Within r²SCAN, a Zn atom (bonded to 4 O; 2.89 Å from the defect) at interstitial H (charge -1; as a hydroxyl; nearest metals Zn at 2.3 Å, In at 2.6 Å, In at 2.7 Å, In at 2.8 Å and Ga at 2.9 Å) in amorphous InGaZnO4 of low density (4.75 g/cm³) (remark: such values missed their lab check; a learned potential made the glass; metals trap two of the electrons, and in HSE06 such forms are almost never as stable as charge +1; includes a lasting rearrangement of the glass) is found to have a quadrupole coupling C_Q of ⁶⁷Zn of -18.3 MHz and a field-gradient asymmetry η of 0.52.